First-principles data

When the fourth transition state in the aqueous cleavage of the Si-O bond of Si(OH)2F-OSiH3 (a cluster model of SiO2) by water (helped by H2SO4) (3 further explicit waters, etchant at 1 mol/L, its parts already together, associative path; at this point: Si-O breaks) is calculated with B3LYP-D4/C-PCM, the Si-O bond distance (bond to the leaving group) is 2.289 angstrom and the magnitude of the imaginary wavenumber is 143 1/cm. When the intermediate in the aqueous cleavage of the Si-O bond of Si(C2H5)(OH)2-OSiH3 (a cluster model of a low-k film or a silane's monolayer) by OH⁻ (3 further explicit waters, etchant at 1 mol/L, associative path; at this point: adduct) is calculated with B3LYP-D4/C-PCM, the Si-O bond distance (bond to the leaving group) is 1.860 angstrom. We ran B3LYP-D4/C-PCM on the second transition state in the aqueous cleavage of the Si-O bond of Si(NH2)2(OH)-OSiH3 (a cluster model of silicon oxynitride) by OH⁻ (3 further explicit waters, etchant at 1 mol/L, associative path; at this point: Si-O breaks) and found that its Si-O bond distance (bond to the leaving group) is 2.341 angstrom and its magnitude of the imaginary wavenumber is 165 1/cm. When the first transition state in the aqueous cleavage of the Si-O bond of Si(CH3)-O at a corner of the cage Si4O6, whose other corners bear H (a cluster model of a low-k organosilicate) by HF2⁻ (3 further explicit waters, etchant at 1 mol/L, associative path; at this point: Si-F forms) is calculated with B3LYP-D4/C-PCM, the Si-O bond distance (bond to the leaving group) is 1.682 angstrom, the magnitude of the imaginary wavenumber is 115 1/cm, the silicon–fluorine separation along the forming bond is 2.177 angstrom and the entering group–reaction centre–leaving group angle is 82 °. We ran B3LYP-D4/C-PCM on the second transition state in the aqueous cleavage of the Si-O bond of Si(OH)2F-OSi(OH)3 (a cluster model of SiO2) by water (helped by ethylenediamine) (3 further explicit waters, etchant at 1 mol/L, associative path; at this point: Si-O breaks and H transfer) and found that its Si-O bond distance (bond to the leaving group) is 2.253 angstrom and its magnitude of the imaginary wavenumber is 176 1/cm. We ran B3LYP-D4/C-PCM on the first intermediate in the aqueous cleavage of the Si-O bond of SiF3-OSi(NH2)3 (a cluster model of silicon oxynitride) by OH⁻ (3 further explicit waters, etchant at 1 mol/L, associative path; at this point: adduct) and found that its Si-O bond distance (bond to the leaving group) is 1.623 angstrom. We ran B3LYP-D4/C-PCM on the second saddle point on the path by which water cleaves the Si–O bond of the SiO2 model compound Si(OSiH3)2F-OSiH3 in aqueous solution (3 further explicit waters, in pure water, associative path; at this point: 2 H transfers) and found that its Si-O bond distance (bond to the leaving group) is 1.668 angstrom and its magnitude of the imaginary wavenumber is 424 1/cm. When the third transition state in the aqueous cleavage of the Si-O bond of Si(NHSiH3)(OSiH3)(OH)-OSiH3 (a cluster model of silicon oxynitride) by water (helped by H3PO4) (3 further explicit waters, etchant at 1 mol/L, associative path; at this point: 2 H transfers) is calculated with B3LYP-D4/C-PCM, the Si-O bond distance (bond to the leaving group) is 1.876 angstrom and the magnitude of the imaginary wavenumber is 648 1/cm. When gaseous SiOFBr⁻ (doublet, anion of: bromofluorooxosilicon) is calculated with ωB97X-D3(BJ), the r(Si-O) is 1.544 angstrom, the r(Si-F) is 1.643 angstrom, the r(Si-Br) is 2.360 angstrom, the Br–Si–F interatomic angle is 99 °, the Br–Si–O interatomic angle is 115 ° and the F–Si–O interatomic angle is 117 °. When the second transition state in the aqueous cleavage of the Si-O bond of Si(OSiH3)F2-OSiH3 (a cluster model of SiO2) by NH2OH (by its O) (3 further explicit waters, etchant at 1 mol/L, associative path; at this point: Si-O forms) is calculated with B3LYP-D4/C-PCM, the Si-O bond distance (bond to the leaving group) is 1.676 angstrom, the magnitude of the imaginary wavenumber is 42 1/cm, the silicon–oxygen separation along the forming bond is 2.795 angstrom and the entering group–reaction centre–leaving group angle is 176 °. When the gas-phase reaction Si(CH3)2(N(CH3)2)2 + Si(OH)(NH2)3 → Si(CH3)2(N(CH3)2)(OSi(NH2)3) + HN(CH3)2 (second reactant: a molecular model of a silanol on nitride; surface modeled: silicon nitride) is calculated with ωB97X-D3(BJ), the d(Si–O) of the new bond in the first product is 1.64 angstrom, the Mayer bond index for the Si-O bond formed in the first product is 1.13, the Hirshfeld partial charge on Si at the reaction center of the first product is 0.47 e, the H–N internuclear separation for the new bond in the second-listed product is 1.01 angstrom and the H-N Mayer BO (bond formed, product 2) is 0.98. When the second intermediate in the aqueous cleavage of the Si-O bond of Si(OH)2F-OSi(OH)3 (a cluster model of SiO2) by water (helped by NH4⁺) (3 further explicit waters, etchant at 1 mol/L, associative path; at this point: adduct) is calculated with B3LYP-D4/C-PCM, the Si-O bond distance (bond to the leaving group) is 1.724 angstrom. We ran B3LYP-D4/C-PCM on the first intermediate in the aqueous cleavage of the Si-O bond of Si(OSiH3)(OH)F-OSiH3 (a cluster model of SiO2) by HF with H3O⁺ (3 further explicit waters, etchant at 1 mol/L, its parts already together, associative path; at this point: adduct) and found that its Si-O bond distance (bond to the leaving group) is 1.687 angstrom. We ran B3LYP-D4/C-PCM on the third transition state in the aqueous cleavage of the Si-O bond of Si(C2H5)(OH)2-OSiH3 (a cluster model of a low-k film or a silane's monolayer) by HF (3 further explicit waters, etchant at 1 mol/L, associative path; at this point: Si-O breaks) and found that its Si-O bond distance (bond to the leaving group) is 2.333 angstrom and its magnitude of the imaginary wavenumber is 117 1/cm. When the pre-reaction adduct of CH3C(O)OH with the OSiH2OSiH2OSiH2OSiH2 ring en route to CH3C(O)OSiH2OSiH2OSiH2OSiH2OH in the gas phase (singlet; second reactant: a molecular model of a siloxane ring of four Si; surface modeled: silica) is calculated with ωB97X-D3(BJ), the Si–O separation for the bond created by the reaction is 3.08 angstrom and the Mayer bond order of the Si–O bond formed in the reaction is 0.04. We ran B3LYP-D4/C-PCM on the second transition state in the aqueous cleavage of the Si-O bond of Si(OSi(OH)3)(OH)2-OSi(OH)3 (a cluster model of SiO2) by water (3 further explicit waters, in pure water, associative path; at this point: H transfer) and found that its Si-O bond distance (bond to the leaving group) is 1.900 angstrom and its magnitude of the imaginary wavenumber is 557 1/cm. When the first intermediate in the aqueous cleavage of the Si-O bond of Si(OH)2F-OSi(OH)3 (a cluster model of SiO2) by acetic acid (3 further explicit waters, etchant at 1 mol/L, associative path; at this point: adduct) is calculated with B3LYP-D4/C-PCM, the Si-O bond distance (bond to the leaving group) is 1.641 angstrom. We ran B3LYP-D4/C-PCM on the first transition state in the aqueous cleavage of the Si-O bond of Si(CH3)3-OSi(OH)3 (a cluster model of a silylated oxide or low-k film) by NH2O⁻ (3 further explicit waters, etchant at 1 mol/L, associative path; at this point: Si-O forms) and found that its Si-O bond distance (bond to the leaving group) is 1.750 angstrom, its magnitude of the imaginary wavenumber is 77 1/cm, its silicon–oxygen separation along the forming bond is 2.635 angstrom and its entering group–reaction centre–leaving group angle is 176 °. When the first intermediate in the aqueous cleavage of the Si-O bond of Si(CH3)(OH)2-OSi(OH)3 (a cluster model of a low-k organosilicate) by HF2⁻ (3 further explicit waters, etchant at 1 mol/L, associative path; at this point: adduct) is calculated with B3LYP-D4/C-PCM, the Si-O bond distance (bond to the leaving group) is 1.666 angstrom, the d(Si–F) of the new bond is 1.831 angstrom and the angle θ between the newly formed bond and the bond to the leaving group (LG) is 90 °. We ran B3LYP-D4/C-PCM on the second transition state in the aqueous cleavage of the Si-O bond of Si(OSiH3)2(SiH3)-OSiH3 (a cluster model of silicon's native oxide) by acid hydrolysis with H3O⁺ (3 further explicit waters, etchant at 1 mol/L, associative path; at this point: Si-O breaks and H transfer) and found that its Si-O bond distance (bond to the leaving group) is 2.210 angstrom and its magnitude of the imaginary wavenumber is 235 1/cm. When the intermediate in the aqueous cleavage of the Si-O bond of Si(OH)2F-OSi(OH)3 (a cluster model of SiO2) by OH⁻ (4 further explicit waters, etchant at 1 mol/L, associative path; at this point: adduct) is calculated with B3LYP-D4/C-PCM, the Si-O bond distance (bond to the leaving group) is 1.691 angstrom. We ran B3LYP-D4/C-PCM on the first intermediate in the aqueous cleavage of the Si-O bond of SiF3-OSi(NH2)3 (a cluster model of silicon oxynitride) by HF with H3O⁺ (3 further explicit waters, etchant at 1 mol/L, its parts already together, associative path; at this point: adduct) and found that its Si-O bond distance (bond to the leaving group) is 1.669 angstrom. We ran B3LYP-D4/C-PCM on the INT2 structure on the aqueous-phase pathway for Si–O scission of Si(OH)F2-OSiH3 (a molecular model of SiO2) by the H2F3⁻ anion (3 further explicit waters, etchant at 1 mol/L, associative path; at this point: adduct) and found that its Si-O bond distance (bond to the leaving group) is 1.658 angstrom. We ran B3LYP-D4/C-PCM on the third intermediate in the aqueous cleavage of the Si-O bond of Si(OSiH3)(OH)2-OSiH3 (a cluster model of SiO2) by water (3 further explicit waters, in pure water, associative path; at this point: adduct) and found that its Si-O bond distance (bond to the leaving group) is 1.942 angstrom.